Simulation summary

| compound | space group | system | method | remark | result |
|---|---|---|---|---|---|
| LaY₃Lu₂N₆ | #5 | - | r2SCAN+rVV10 | - | ΔEf -2.0 eV/atom |
| K2MnGeF6 | R-3 | (10-10) surface, 3.5 Å film | DFT (r2SCAN) | - | magnetic moment 0.5 Bohr magnetons per atom |
| CrCo₃ | #123 | neutral cobalt-on-chromium antisite, supercell size: 32 atoms, chemical potential limit: Co-rich | PET-OMat-S (machine-learned potential) | - | formation energy E_f 0.2 eV |
| LaPtAs | #109 | - | DFT (PBEsol) | without LO-TO splitting | highest phonon wavenumber at q = 0 (without LO–TO splitting) 239 1/cm |
| zinc(II) selenide | #160 | silver on the zinc site (site 1 of 3), substitution level 1/12 | r2SCAN+D4 | - | substitutional energy 2.2 eV |
| LiNbO2 | P63/mmc | Mn substituting for Li, 5.56% Mn | DFT (r2SCAN) | - | cell parameter a 2.906 Å; cell length c 10.51 Å; mean dopant–neighbour distance over the 6 closest atoms 2.135 Å; relative variation of the volume per atom 0.842 % |
| andalusite (Al₂SiO₅) | - | germanium on the silicon site, substitution level 1/4 | SevenNet-0 (machine-learned potential) | - | substitutional energy 3.4 eV |
| Sr₃NbFe₂O₉ | #164 | - | DFT (r2SCAN) | - | DOS within ~0.4 eV of EF 0.175 states/eV per atom; spin polarization P close to the Fermi level 6.83 %; largest atomic spin magnetic moment 3.678 μ_B |
| ordered PbS₀.₆₂₅Se₀.₃₇₅ | #2 | neutral sulfur-site vacancy (site 2 of 3), supercell of 32 atoms | hybrid DFT (HSE06) | - | calculated maximum gap around the Fermi energy 0.268 eV; calculated energy separation between the highest filled and lowest empty states 0.268 eV |
| CaMgCu | P4/nmm | (100) surface, 12.7 Å film | DFT (r2SCAN) | - | DOS within ~0.2 eV of EF 0.566 states/eV per atom |
| Ni₉AlGe₂ | #123 | - | DFT (PBEsol) | - | DOS within ~0.4 eV of EF 0.862 states/eV per atom; spin polarization P close to the Fermi level -8.37 %; largest atomic spin magnetic moment 0.121 μ_B |
| TiSnPtS₆ | #8 | neutral platinum self-interstitial, 27-atom simulation cell, with respect to the elemental phases | rVV10 | - | formation energy E_f 0.9 eV |
| Co₅Ni₄Cu₂Ag | #8 | - | DFT (PBEsol) | - | volume 11 Å^3/atom |
| Si₅C | #10 | - | DFT (PBEsol) | - | DOS within ~0.4 eV of EF 0.137 states/eV per atom |
| IrRhCuSi | F-43m | neutral Cu-on-Rh antisite, 32-atom cell | DFT (r2SCAN) | doubtful: the average over energy may be far from the value at the Fermi level itself, and can even change the other way | DOS within ~0.4 eV of EF 0.330 states/eV per atom |
| ordered HgS₀.₇₅Se₀.₂₅ | #6 | - | HISS | - | volume 26 Å^3/atom |
| Fe₃Pt₂Ni | #123 | (110) surface plane, film 11.2 angstroms in thickness | HISS | - | DOS within ~0.2 eV of EF 0.259 states/eV per atom; spin polarization P close to the Fermi level -10.64 %; largest atomic spin magnetic moment 3.585 μ_B |
| PuNi2Si2 | I4/mmm | La substituting for Pu, 1 in 8 | DFT (PBEsol) | - | cell parameter a 3.904 Å; cell length c 9.654 Å; mean dopant–neighbour distance over the 16 closest atoms 3.086 Å; relative variation of the volume per atom 1.223 % |
| ordered Mg₀.₅Zn₀.₅Ge₂O₅ | #5 | - | DFT (PBEsol) | - | ΔE_mix vs. C2/c MgGe₂O₅ and C2/c ZnGe₂O₅ 0.207 meV atom⁻¹ |
| In2GaBAs4 | Pmm2 | S substituting for As (next to 2 B), 1 in 16 | PBEsol+D3(BJ) | doubtful: the moment doesn't fit the electron count, so bands are partly filled on this k-mesh | calculated energy separation between the highest filled and lowest empty states 0.000 eV |
| BaAuO2 | C2/m | (110) surface, 8.8 Å film | r2SCAN+D3(BJ)-ATM | - | calculated band gap 0.0 eV |
| Nb2MoAl | Ama2 | - | DFT (r2SCAN) | - | density 7.721 g/cc; mean distance to the closest neighbouring atom 2.616 Å; cell parameter a 5.104 Å; cell length b 7.194 Å; cell length c 7.233 Å; mean interatomic distance between niobium and its 14 nearest neighbouring atoms 2.966 Å |
| MoNi3 | P63/mmc | neutral Ni vacancy, 24-atom cell | hybrid DFT (HSE06) | - | DOS within ~0.4 eV of EF 0.643 states/eV per atom |
| CoPt5 | P4/mmm | (110) surface, 7.7 Å film | DFT-LDA | - | magnetic moment 0.5 Bohr magnetons per atom |
| Ag₂InGa₂Sn₃ | #21 | - | DFT (PBEsol) | doubtful: the cell and its end members may not have kept one structure | ΔE_mix vs. C222 Ag₂In₃Sn₃ and C222 Ag₂Ga₃Sn₃ -2.957 meV atom⁻¹ |
| SrInP | #129 | - | PET-OMat-S (machine-learned potential) | - | Voigt–Reuss–Hill shear modulus 22.10 GPa; VRH Young's modulus 54.70 GPa; c11 61.60 GPa; c12 33.50 GPa; c13 10.47 GPa; c33 80.98 GPa |
| CaPd₂InGa | #129 | (100) surface plane, film 6.5 angstroms in thickness | HSEsol | doubtful: it includes the strain energy of another functional's geometry | surface energy per unit area 1.0 J m⁻² |
| zinc selenite | #62 | calcium on the zinc site, substitution level 1/8 | DFT (r2SCAN) | - | cell parameter a 6.001 Å; cell length b 7.758 Å; cell length c 5.077 Å; mean dopant–neighbour distance over the 6 closest atoms 2.340 Å; relative variation of the volume per atom 3.143 % |
| Hf₃Se₄ | #12 | (010) surface plane, film 8.9 angstroms in thickness | hybrid DFT (HSE06) | - | DOS within ~0.2 eV of EF 0.391 states/eV per atom |
| InGaAl₄Sb₆ | #6 | mercury on the indium site, substitution level 1/4 | hybrid DFT (HSE06) | doubtful: it includes the strain energy of another functional's geometry | substitutional energy 1.0 eV |
| SrNi₂F₆ | #162 | copper on the nickel site, substitution level 1/6 | r2SCAN+rVV10 | - | total spin magnetic moment of the cell 11 μ_B; largest atomic spin magnetic moment 1.755 μ_B |
| La4GeP2Se | P2/m | neutral O interstitial, 32-atom cell | MVS | - | DOS within ~0.4 eV of EF 0.223 states/eV per atom |